First-principles data

monoclinic PtSeTe(0 1 0) in C2/m, 9.9 Å thin film by GGA-PBEsol => WF 5.0 eV
tetragonal CaIrCoSi2(1 0 0) in I-4m2, 5.9 Å thin film by optB88-vdW (remark: doubtful) => WF 4.0 eV
monoclinic ScNiAl4(1 1 0) in P21/m, 11.4 Å thin film by GGA-PBEsol => WF 4.1 eV
rhombohedral PdAu2(11-20) in R-3m, 7.1 Å thin film by GGA-PBEsol => WF 5.2 eV
orthorhombic Sc2IrCoGa4(0 1 0) in Amm2, 6.1 Å thin film by GGA-PBEsol => WF 4.3 eV
orthorhombic Ti3Pt2PdZn2Al(0 1 0) in Amm2, 12.8 Å thin film by r²SCAN => WF 4.5 eV
tetragonal Hf3ZrRh2(1 1 0) in P4/mmm, 6.9 Å thin film by GGA-PBEsol => WF 4.0 eV
orthorhombic gallium(II) oxide(1 1 0) in Imm2, 5.8 Å thin film by r2SCAN+rVV10 => WF 5.3 eV
hexagonal Ca3ZnAl3Ge2(10-10) in P-62m, 6.0 Å thin film by GGA-PBEsol => WF 3.3 eV
hexagonal Zr2TiN(10-10) in P63/mmc, 11.0 Å thin film by r²SCAN => WF 3.4 eV
tetragonal Ta3Al2(1 0 1) in P4/mbm, 10.8 Å thin film by GGA-PBEsol => WF 3.9 eV
monoclinic NbW2Mo8(0 0 1) in C2/m, 11.9 Å thin film by r²SCAN => WF 4.0 eV